A neutral Ru vacancy in RuPtGa2 [P4/mmm] (32-atom cell) was studied in mBEEF, where its N(E) within ~0.4 eV of E_F equals 0.258 states/eV per atom.
Within PET-MAD-S 1.6 (machine-learned potential), tetragonal AgAuPdSc (100) [I-4m2] (film thickness 6.0 Å) is found to have an E_surf of 1.42 J/m^2.
Within HISS, the (010) surface of HgZn2SSe2 [Imm2] (6.1 Å film) is found to have an electron affinity χ of 3.79 eV.
Within r²SCAN+D3(BJ)-ATM, TaW3MoN5 [P3m1] is found to have a N(E) within ~0.4 eV of E_F of 0.440 states/eV per atom.